At the r2SCAN+rVV10 level, AlNb$_{4}$Te$_{8}$ in R3m shows a net magnetic moment μ of 0.08 μB per atom.

At the DFT-r2SCAN level, Rb$_{2}$ZnO$_{2}$ in P2$_{1}$/c shows a rate of change of the band gap with pressure of 104 meV/GPa, a computed derivative of the band gap with respect to ln V of -3.21 eV, a computed dE_g^dir/d ln V of -3.19 eV and a hydrostatic bulk modulus of 30.9 GPa.

At the DFT-HSE06 level, Ag(BF$_{4}$)$_{2}$ in C2/m shows a maximum magnitude of the atomic-sphere moment μ(Ag) of 0.66 Bohr magnetons.

According to DFT-r2SCAN, AgSnSe2 in P4/mmm has an Im ε$_{inter}$ at ħω = 3 eV of 11 and an Im ε$_{inter}$ at ħω = 5 eV of 7.7.

At the r2SCAN shifted to the HSE06 gap level, NaCuHfS$_{3}$ in P2$_{1}$/m shows a computed offset of the absorption onset above the band gap of 0.96 eV, an absorption threshold for vertical transitions at α = 10 μm⁻¹ of 3.17 eV, a 589 nm absorption coefficient due to k-conserving transitions of 0.81 per μm and a maximum theoretical PV efficiency for a 0.5-micrometer-thick absorber (direct absorption only) of 14.8 %.

At the r2SCAN+rVV10 level, C$_{16}$H$_{30}$N$_{4}$O$_{2}$S$_{2}$ in P$\bar{1}$ shows an effective mass of electrons at an angle of 4° to the normal of the (100) plane of 2.4 mₑ, an electron m* at 8° relative to [011] of 4.6 mₑ and a m$_{e}$* at 31° from the (010) plane normal of 8.0 mₑ.

According to r2SCAN + SOC, Mg(ClO$_{4}$)$_{2}$·4H$_{2}$O in C2/m has a VB spin splitting of 0.00 meV, a valence-band spin-splitting constant of 0.00 eV Å, a conduction-band spin splitting of 0.00 meV and a k-linear conduction-band spin-splitting coefficient of 0.00 eV Å.

At the DFT-r2SCAN level, Rb3DyTm2O6 in C2/m shows a nearest-neighbour bond length d(Tm–O) of 2.27 angstrom, a nearest-neighbour bond length d(Dy–O) of 2.30 angstrom and a nearest-neighbour bond length d(Rb–O) of 2.88 angstrom.